Formula, Symmetry, Theory, Remark, Formation energy from the elements [eV per atom]
Zn4SnSb, P4/mmm, HSE06, -, 0.1
SrPdZn, P6̄m2, HSE06, -, -0.6
Cd₂Zn₄SeS₅, P1, PBEsol, -, -0.7
InGaAlBAs₂N₂, P1, PET-MAD-S 1.6 (machine-learned potential), -, -0.3
Ag₂HgSiS₂Te₂, Fmm2, LDA, -, -0.2
ScTaO₄, P2₁/c, LDA, -, -3.5
Sr₃In₂As₄, C2/m, PBEsol, -, -0.8
HfGaAl, Pmma, HSE06, -, -0.4
MgHgS2, I-42d, HSE06, -, -0.9
LaPdAs, I4₁md, HSE06, -, -1.5
Ag₂Pt₅Cu, I4/mmm, rVV10, -, 0.0
Al₆NP₅, Pmm2, PBEsol, -, -0.6
RbTaOBr4, C2, SevenNet-l3i5+D3(BJ) (machine-learned potential), -, -1.7
LiMgIrSn, F4̄3m, r2SCAN, -, -0.5
RaAu₂Br₆, Immm, HSE06, doubtful: it relaxed to a cell whose proportions differ from the given one's by over 8%, -0.9
K₂CN₂, C2/m, RPA@r2SCAN, -, -0.5
CaMgSbI, R-3m, rVV10, -, -1.2
MgLa₂Al₇, P4̄m2, PET-OMat-S (machine-learned potential), -, -0.4
TiMnRhPb, F4̄3m, PET-OMat-S (machine-learned potential), -, -0.1
In₅Sb₃Se₃, Pmm2, r2SCAN+SOC, -, -0.4
InGa₃P₃As, R3m, PBEsol, -, -0.3
Au₃AsTe₄, I4̄2m, PBEsol, -, 0.1
Ca₄PbTe₅, I4/mmm, HSE06, -, -1.6
TaNb₂Cu₆In₃, Cmmm, r2SCAN+D3(BJ)+SOC, -, 0.1